formula & case & method & remark & result \\
\hline
Si$_2$H$_6$ on Si-terminated tetragonal MoSi$_2$(112) in the presence of preadsorbed oxygen (12.1 × 10¹⁴ atoms/cm²) & 1.24 nm² cell & rev-vdW-DF2 & the surface itself rearranges; the layer has a lower arrangement that the search missed; may include a further rebuilding of the surface & shortest H-Si distance (adsorbate H, surface Si) 1.81 Å; largest Si-H bond length inside the adsorbate 1.55 Å; intramolecular Si–Si bond length of the adsorbed species 2.35 Å \\
atomic H adsorbed on Si(111), with one OH on each top Si atom & coverage 0.87 per nm² & r2SCAN+rVV10 & an idealized termination; a bond of the surface opens & shortest adsorbate–surface H–Si distance 1.49 Å \\